With r²SCAN+rVV10, we obtain for Pd3 Zn1 (No. 221) (+1.5% biaxial strain in (001), no Poisson relaxation) a N(E) within ~0.2 eV of EF of 1.030 states/eV per atom and an average Fermi velocity of 3.588 10⁵ m/s.

Calculations on tetragonal yttrium dicarbide (+2% biaxial strain in (001), no Poisson relaxation) with HSE06 hybrid DFT yield a N(E) within ~0.2 eV of EF of 0.229 states/eV per atom, an average Fermi velocity of 10.44 10⁵ m/s, a strain energy of 8.512 meV/atom and a half-trace of the in-plane stress tensor (compression negative) of 4.736 GPa.

Calculations on Al2 Fe1 Si1 (No. 194) with PBEsol+SOC yield a N(E) within ~0.2 eV of EF of 0.359 states/eV per atom.

Calculations on CuGePTe (R3m) with v2-sregTM yield a N(E) within ~0.2 eV of EF of 0.313 states/eV per atom and an average Fermi velocity of 4.202 10⁵ m/s.

With DFT (PBEsol), we obtain for Al2 As1 B2 N3 (No. 35) a N(E) within ~0.2 eV of EF of 0.130 states/eV per atom.

Calculations on La1 Mo2 N1 Si2 (No. 139) with DFT (PBEsol) yield a N(E) within ~0.2 eV of EF of 0.426 states/eV per atom, an isotropically averaged Drude plasma energy of 2.962 eV, a basal-plane Drude plasma energy ħω_p of 3.478 eV, a c-axis Drude plasma frequency of 1.455 eV, a ρ0λ averaged over transport directions of 23.30 10⁻¹⁶ Ω m² and a (ρλ)_ab of 17.10 10⁻¹⁶ Ω m².

Calculations on Hf2 Sb1 W1 (No. 123) with r2SCAN meta-GGA yield a N(E) within ~0.2 eV of EF of 0.670 states/eV per atom, an average Fermi velocity of 4.220 10⁵ m/s, an isotropically averaged Drude plasma energy of 4.591 eV, a basal-plane Drude plasma energy ħω_p of 3.896 eV, a c-axis Drude plasma frequency of 5.734 eV and a ρ0λ averaged over transport directions of 12.05 10⁻¹⁶ Ω m².

With WC, we obtain for In1 O2 Se1 Zr4 (No. 187) a N(E) within ~0.2 eV of EF of 0.639 states/eV per atom.

Calculations on Cu1 Pd2 Sn4 (No. 166) with DFT-LDA yield a N(E) within ~0.2 eV of EF of 0.360 states/eV per atom.

With BEEF-vdW, we obtain for ordered IrGa0.2Al0.8 (No. 123) a N(E) within ~0.2 eV of EF of 0.385 states/eV per atom.

With DFT-LDA, we obtain for IrCu3 (P-6m2) a N(E) within ~0.2 eV of EF of 0.622 states/eV per atom.

With rSCAN, we obtain for Au2 Ga2 Hf1 La1 (No. 187) a N(E) within ~0.2 eV of EF of 0.681 states/eV per atom.

Calculations on In2 La3 Zn1 (No. 123) (ε_biax = +1.5% in the (001) plane) with HSE06 hybrid DFT yield a N(E) within ~0.2 eV of EF of 0.609 states/eV per atom, a strain energy of 2.897 meV/atom and a half-trace of the in-plane stress tensor (compression negative) of 0.953 GPa.

Calculations on Ag5 Cu1 (No. 123) with HSE06 hybrid DFT yield a N(E) within ~0.2 eV of EF of 0.224 states/eV per atom.

Calculations on Cu3 Ti1 (No. 225) (in the unit cell of VCu3) with MS-PBEl yield a N(E) within ~0.2 eV of EF of 0.641 states/eV per atom and an average Fermi velocity of 3.687 10⁵ m/s.

Calculations on Ag1 F6 Sn1 (No. 2) with HSE06 hybrid DFT yield a N(E) within ~0.2 eV of EF of 0.410 states/eV per atom.

Calculations on Ir4NiSi2 (R-3m) (+1.5% biaxial strain in the (0001) plane) with vdW-DF2 yield a N(E) within ~0.2 eV of EF of 0.605 states/eV per atom.

Calculations on LiRh2Al (Fm-3m) with LAK yield a N(E) within ~0.2 eV of EF of 0.530 states/eV per atom and an average Fermi velocity of 6.786 10⁵ m/s.

With DFT-LDA, we obtain for TaWAs2 (Imm2) (on the lattice of TaNbAs2) a N(E) within ~0.2 eV of EF of 0.384 states/eV per atom and an average Fermi velocity of 4.698 10⁵ m/s.

With DFT-LDA, we obtain for Hf2NiIr (Fm-3m) a N(E) within ~0.2 eV of EF of 0.818 states/eV per atom.

Calculations on Ag1 Al7 (No. 123) with DFT-LDA (remark: doubtful) yield a N(E) within ~0.2 eV of EF of 0.373 states/eV per atom.

Calculations on Al1 Co1 Cu1 Ti1 (No. 47) with OFR2 yield a N(E) within ~0.2 eV of EF of 0.759 states/eV per atom and an average Fermi velocity of 3.336 10⁵ m/s.

With r2SCAN meta-GGA, we obtain for Mo2 Nb3 Pd1 (No. 123) a N(E) within ~0.2 eV of EF of 0.857 states/eV per atom, an isotropically averaged Drude plasma energy of 4.307 eV, a basal-plane Drude plasma energy ħω_p of 4.199 eV, a c-axis Drude plasma frequency of 4.515 eV, a ρ0λ averaged over transport directions of 11.64 10⁻¹⁶ Ω m² and a (ρλ)_ab of 11.68 10⁻¹⁶ Ω m².

Calculations on NaRuPb2O6 (R3) with r2SCAN meta-GGA yield a N(E) within ~0.2 eV of EF of 0.245 states/eV per atom, a spin polarization around the Fermi energy of -49.12 % and a maximum atom-resolved spin moment of 1.220 μB.

With TM, we obtain for HfZrNi4 (F-43m) a N(E) within ~0.2 eV of EF of 0.809 states/eV per atom.

Calculations on Li2 Rh1 Sb1 (No. 216) with rev-vdW-DF2 yield a N(E) within ~0.2 eV of EF of 0.540 states/eV per atom, an average Fermi velocity of 5.922 10⁵ m/s, a G_VRH of 25.64 GPa, a Young's modulus (Voigt–Reuss–Hill average) of 69.41 GPa, an elastic stiffness constant C11 of 88.79 GPa and an elastic stiffness constant C12 of 74.22 GPa.

With r²SCAN+rVV10, we obtain for Nb1 W1 (No. 227) (in the unit cell of TaNb) a N(E) within ~0.2 eV of EF of 0.789 states/eV per atom and an average Fermi velocity of 6.139 10⁵ m/s.

With HSE06 hybrid DFT, we obtain for Ba2LaPdO6 (Fm-3m) a N(E) within ~0.2 eV of EF of 0.855 states/eV per atom.

Calculations on ScHf2N3 (P-3m1) with AM05 yield a N(E) within ~0.2 eV of EF of 0.245 states/eV per atom.

With HISS, we obtain for C1 Ge6 Si1 (No. 156) a N(E) within ~0.2 eV of EF of 0.043 states/eV per atom.

With optB88-vdW, we obtain for Ba2PtAu (Amm2) (at 1.5 GPa) a N(E) within ~0.2 eV of EF of 0.512 states/eV per atom and an average Fermi velocity of 5.524 10⁵ m/s.

With r2SCAN meta-GGA, we obtain for Os1 Y3 Zn2 (No. 123) a N(E) within ~0.2 eV of EF of 0.714 states/eV per atom, a G_VRH of 40.91 GPa, a Young's modulus (Voigt–Reuss–Hill average) of 105.0 GPa, an elastic stiffness constant C11 of 137.2 GPa, an elastic stiffness constant C12 of 61.96 GPa and an elastic stiffness constant C13 of 59.06 GPa.